Computed values

compound & symmetry & system & theory & remark & result & expt. \\
\hline
InPdSr & Pnma, no. 62 & (101) facet & r2SCAN+rVV10 & - & surface energy γ 0.80 J/m2 & - \\
HfMo₂Nb₆ & C2/m, no. 12 & (001) facet & r2SCAN & - & surface energy γ 2.44 J/m2 & - \\
CaGe₃Ni & I4mm, no. 107 & - & r2SCAN & - & shear elastic modulus 39 GPa; E-modulus 102 GPa & - \\
Al₃ReY₂ & P6₃/mmc, no. 194 & - & r2SCAN & - & theoretical VBM–CBM gap 0.00 eV & - \\
BaO₁₁Ta₂V₂ & R3̄m, no. 166 & (0001) facet & r2SCAN+U & - & ionization energy 5.61 eV & - \\
BeCu₂S₄Sn & I4̄2m, no. 121 & - & HSE06 & - & theoretical VBM–CBM gap 1.16 eV & - \\
paraelectric LiNbO3 & R-3c & - & r2SCAN+rVV10 & - & heat of formation -2.80 eV/atom & LiNbO3 (R3c): formation enthalpy = -1338 kJ/mol \\
β-Bi₂O₁₁Ti₄ & - & start: r²SCAN & G0W0 from r2SCAN & - & minimum direct G0W0 band gap (r2SCAN starting point) 4.27 eV; smallest vertical gap minus band gap by single-shot GW on r2SCAN orbitals 0.43 eV & - \\
Ni5B2 & C2/c & (11-1) surface, no spin & PBEsol & - & surface energy γ 2.60 J/m2 & - \\
Sr5Ga6O14 & P21/c & interstitial Al & a hydrogen-like model (on r2SCAN's band mass) & a hydrogen-like estimate & donor ionisation energy (EC − ED) 0.04 eV & - \\
ilmenite NaSbO3 & R-3 & no spin & r2SCAN & - & density 4.94 g cm⁻³; cohesive energy 4.22 eV/atom & NaSbO3 (R-3): density = 4.8 g/cm³ (powder, commercial grade, about 95% pure) \\
FePd3 & I4/mmm & - & r2SCAN & - & density 10.82 g cm⁻³; energy relative to competing phases 6 meV per atom; cohesive energy 4.39 eV/atom; DOS at EF 0.46 per eV per atom & - \\